## TiW2O13P2 in P21, #4, element: W
r2SCAN, initial state alone results
average tungsten 4f7/2 XPS binding energy (initial-state estimate): 32.88 eV
range of initial-state W 4f7/2 binding energies across sites: 2.34 eV